First-principles data

WSiO5 (space group P4/n) | a learned potential, harmonic, on a structure that the potential relaxed and DFT didn't | lowest optical phonon at Γ (negative if imaginary) by a learned potential 93 cm⁻¹ | highest phonon at Γ without the LO shift by a learned potential 1143 cm⁻¹ | lowest phonon among the waves that double the cell (negative if imaginary) by a learned potential 73 cm⁻¹ | most imaginary phonon (negative, or 0 if there is none) by a learned potential 0 cm⁻¹ | top of the phonon spectrum by a learned potential 1193 cm⁻¹ | mean phonon frequency by a learned potential 486 cm⁻¹
LiC5 (space group C2/m) | a learned potential, harmonic, on a structure that the potential relaxed and DFT didn't | lowest optical phonon at Γ (negative if imaginary) by a learned potential 205 cm⁻¹ | highest phonon at Γ without the LO shift by a learned potential 1441 cm⁻¹ | lowest phonon among the waves that double the cell (negative if imaginary) by a learned potential 81 cm⁻¹ | most imaginary phonon (negative, or 0 if there is none) by a learned potential 0 cm⁻¹ | top of the phonon spectrum by a learned potential 1476 cm⁻¹ | mean phonon frequency by a learned potential 774 cm⁻¹
KPb2F5 (space group P21/c), element: F | PET-MAD, harmonic, on a structure that the potential relaxed and DFT didn't | lowest optical phonon at Γ (negative if imaginary) by a learned potential 19 cm⁻¹ | highest phonon at Γ without the LO shift by a learned potential 333 cm⁻¹ | lowest phonon among the waves that double the cell (negative if imaginary) by a learned potential 23 cm⁻¹ | most imaginary phonon (negative, or 0 if there is none) by a learned potential 0 cm⁻¹ | top of the phonon spectrum by a learned potential 357 cm⁻¹ | mean phonon frequency by a learned potential 150 cm⁻¹
TmZr2Te3 (space group P-62m), element: Te | a learned potential, harmonic, on a structure that the potential relaxed and DFT didn't | lowest optical phonon at Γ (negative if imaginary) by a learned potential 77 cm⁻¹ | highest phonon at Γ without the LO shift by a learned potential 204 cm⁻¹ | lowest phonon among the waves that double the cell (negative if imaginary) by a learned potential 55 cm⁻¹ | most imaginary phonon (negative, or 0 if there is none) by a learned potential 0 cm⁻¹ | top of the phonon spectrum by a learned potential 206 cm⁻¹ | mean phonon frequency by a learned potential 137 cm⁻¹